| Compound | Space group | System | Method | Remark | Result |
|---|---|---|---|---|---|
| ferroelectric orthorhombic HfO2 | - | substitutional Zr impurity at the Hf site, μ_tot(q = 0) = 0 μB, μ_tot(q = -1) = 1 μB | HISS | - | generalised configuration coordinate offset ΔQ between the 0 and -1 charge states 1.56 amu^½ Å; largest atom displacement on changing charge state, 0/-1 0.15 Å |
| rutile GeO2 | #136 | Ag interstitial defect | r2SCAN with HSE06 band edges | a lower state may be missing; less sure for a partly filled d or f shell; the host's gap may be too narrow | (1+/2+) charge transition level above the VBM 1.72 eV; (1+/2+) charge transition level below the CBM 2.04 eV |